formula	space group	case	theory	remark	solution energy of Rh under Ti-rich conditions, relative to bulk Rh [eV]	solution energy of Rh under N-rich conditions, relative to bulk Rh [eV]
cubic TiN	Fm-3m	Rh replacing N, rich limits set by the pure elements or spontaneous vacancies, ignoring other compounds	r2SCAN	not checked against measurements	3.98	6.19